Compound  Symmetry  Case  Theory  Result
TaB  Pnma, orthorhombic  spin-orbit: if heavy  the bands' velocities (r2SCAN, with PBEsol's spin-orbit correction)  plasma energy ħω_p calculated with r2SCAN, including any SOC shift 3.89 eV
InCdKSe3  Cc, monoclinic  -  HSE06  calculated min. direct gap 2.29 eV
AuLuSi  F-43m, cubic  -  r²SCAN  calculated density 10.50 g cm⁻³; energy above the convex hull of competing phases 107 meV/atom; cohesive energy per atom 4.86 eV/atom
Y3C2S  P63/mmc  -  PBEsol  bulk modulus B_0 120 GPa